Computed values

At the WC level, TaCoAl [P-62m] (remark: doubtful: it includes the strain energy of another functional's geometry) shows a formation energy of -0.4 eV per atom. According to hybrid DFT (HSE06), Ti6PtIn [Pm-3, #200] has a formation energy of -0.4 eV per atom.